DFT results

| Crystal | Space group | Case | Theory | Result |
|---|---|---|---|---|
| In₂AuNi | P2/m | -0.75% biaxial strain in the (100) plane | PBEsol | longest In bond length in the first coordination shell 2.971 Å; strain perpendicular to the (100) plane 0.944 % |
| In3Ga2P3As2 | Imm2 | - | PBEsol | longest In bond length in the first coordination shell 2.602 Å |
| Cu₃InO₂ | P2 | +1.2% uniaxial strain along [100] | PBE | longest In bond length in the first coordination shell 2.568 Å; average lateral strain -0.606 % |
| In₂O₃ | C2/m | -2% biaxial strain in the (100) plane | r²SCAN | longest In bond length in the first coordination shell 2.288 Å; strain perpendicular to the (100) plane 1.953 % |
| YSc2InN4 | Pmm2 | - | PBE | longest In bond length in the first coordination shell 2.439 Å |
| In2GeSiO7 | Cm | +1.2% biaxial strain in the (001) plane | PBEsol | longest In bond length in the first coordination shell 2.268 Å; strain perpendicular to the (001) plane -1.246 % |
| InGa2AlSb4 | Cm | at 6 GPa | PBEsol | longest In bond length in the first coordination shell 2.721 Å; ΔV/V0 -9.251 % |
| Sn₂InAg₅ | Pmm2 | at 2 GPa | PBE | longest In bond length in the first coordination shell 3.220 Å; ΔV/V0 -2.777 % |